Computed values

DFT-HSE06 gives cubic ordered HgSe0.25S0.75 (space group P-43m) (remark: doubtful: it includes the strain energy of another functional's geometry) an energy of mixing from HgS and HgSe in the F-43m structure of 6.357 meV/atom.